- Ti₂TaMo₃ (Cmmm): EAM (force field) bulk elastic modulus 193 GPa